| Formula | Space group | Theory | Calculated E_g [eV] |
|---|---|---|---|
| orthorhombic LaZn2AlGe | Imm2 | r2SCAN meta-GGA | 0.00 |